Computed values

| formula | space group | system | method | remark | result |
|---|---|---|---|---|---|
| RhSi | Pnma, orthorhombic | Co impurity, rich limits set by the pure elements or spontaneous vacancies, ignoring other compounds | DFT (r2SCAN) | this method missed its lab check; this route is in doubt | equilibrium activation energy Q for diffusion via Rh vacancies in the Rh-rich limit, measured from its lowest-energy site 5.54 eV; Si-rich equilibrium activation enthalpy of diffusion via V_Rh, with its most stable site as the zero of energy 3.85 eV |
| RhAl | Pm-3m, cubic | Cr impurity, rich limits set by the pure elements or spontaneous vacancies, ignoring other compounds | PBEsol on r2SCAN geometries | the same calculation in r2SCAN missed its lab check; this route is in doubt | equilibrium activation energy Q for diffusion via Rh vacancies in the Rh-rich limit, measured from its lowest-energy site 7.75 eV; Al-rich equilibrium activation enthalpy of diffusion via V_Rh, with its most stable site as the zero of energy 3.48 eV |